Calculated properties

r²SCAN+rVV10 predicts that Pt2Bi3Sb (Pm) has a total magnetic moment per atom of 0.00 μB/atom. HSE06+D3 gives ZnIn2SnP4 (I-42m) a theoretical minimum direct band gap of 1.69 eV, a D_calc of 4.79 g/cm3 and a signed distance to the hull of all other phases (positive above) of 7 meV per atom. DFT (r2SCAN) gives a fcc Ca(331) slab a surface energy per unit area of 0.57 J/m². DFT (r2SCAN) predicts that Ti4CN3 (R-3m) has a hyperbolic bandwidth of 0.00 eV, a CIELAB chroma of 13, a lightness L* of 61, an a* value of 13, a color coordinate b* of 3 and a minimum principal-axis plasma energy ħω_p,min of 5.54 eV. r²SCANh predicts that zircon-type DyAsO4 (remark: 4f levels left out) has a theoretical band gap of 5.91 eV. r²SCAN+rVV10 predicts that a Li2Tl2GeTe4(011) slab (Ibam) has a surface energy per unit area of 0.30 J/m². DFT (r2SCAN) predicts that Y4Sb3Se (Cmmm) has a bulk modulus of 67 GPa. Boltzmann equation in r²SCAN predicts that CuGeAsTe (Pmn2_1) (temperature: 300) has a mean relative phonon linewidth at 300 K (BTE, r2SCAN) of 0.91 % and an off-diagonal share of the lattice thermal conductivity at 300 K from r2SCAN Boltzmann transport of 0.84 %. DFT (r2SCAN) gives the (21-32) surface of CaZn5 (P6/mmm) a surface energy per unit area of 1.10 J/m². r²SCAN, with independent particles predicts that Pb5ZrTi4O15 (Cmm2) (gap: own) has a max. principal optical refractive index extrapolated to zero photon energy of 2.48 and a single-oscillator energy E_0 of 6.5 eV. AMSET without the carriers' screening of phonons (r²SCAN's bands fitted to HSE06's, with spin-orbit coupling) predicts that Bi3ScS6 (R-3) has a Seebeck coefficient calculated with AMSET at 600 K and a hole concentration of 10¹⁹ cm⁻³ of 524 μV K⁻¹, an inverse hole lifetime due to polar phonons in the impurity-free crystal at 600 K of 360.2 per ps, a relative contribution of polar optical phonons to hole scattering in the pure crystal at 600 K of 93 % and an AMSET electrical conductivity at 600 K for a hole concentration of 10¹⁹ cm⁻³ of 3 S/cm. r²SCAN+rVV10 gives a beta-MoB(010) slab (Cmcm) a vacuum work function of 4.68 eV. Experiment gives CaVO3 (Pnma) a density of 4.291 g/cm³ (perovskite type, X-ray cell volume). r²SCAN+U predicts that orthorhombic CaVO3 has a D_calc of 4.29 g/cm3 and a signed distance to the hull of all other phases (positive above) of -3 meV per atom. DFT (r2SCAN) predicts that Li3CuNb4O12 (P1) has a heat of formation of -2.62 eV per atom. DFT (r2SCAN) predicts that Bi6Zn2Ru8O27 (C2) has a bulk modulus of 136 GPa. r²SCAN+rVV10 gives a ψ-Au3In2(10-11) slab a surface energy per unit area of 1.10 J/m². DFT (r2SCAN) predicts that Er2Mg2Ru (I4/mmm) has a mean atomic volume of 23.1 Å³ per atom. r²SCAN's bands fitted to HSE06's (with spin-orbit coupling) gives CdZn4Te5 (I-4) (temperature: 600, bands: hse06, carriers: electrons, doping: 19) an energy gap E_g of the band structure used, at the HSE06+SOC level of 1.69 eV. Boltzmann equation in PET-OMat, on a structure that the potential relaxed and DFT didn't predicts that Sc2IrO6 (P4_2/mnm) (temperature: 300) (remark: without scattering by spins) has a MLIP-BTE κ_l ∥ b at 300 K of 10.51 W/(m·K) and a lattice thermal conductivity κ_L in the c direction at 300 K from the phonon BTE with a machine learning interatomic potential of 11.51 W/(m·K). r²SCAN+rVV10 gives VSiO3 (C2/c) a D_calc of 4.09 g/cm3, a signed distance to the hull of all other phases (positive above) of 34 meV per atom and an energy of cohesion of 6.39 eV per atom. Meep, on r²SCAN predicts that Ti4GeN2 (Cmcm) has an extinction ratio of the wire-grid polariser at a wavelength of 248 nm of 31.8 dB and a TM transmittance of the wire-grid polarizer at 248 nm of 44 %. DFT (r2SCAN) predicts that a Ru2B3(11-28) slab (P6_3/mmc) has a vacuum work function of 4.54 eV. DFT (r2SCAN) predicts that the (111) surface of TiNbB2 (Amm2) has a surface energy per unit area of 3.04 J/m². DFT (r2SCAN) gives LiGdS2 (R-3m) a shear modulus G of 29 GPa and a Young's modulus E of 72 GPa.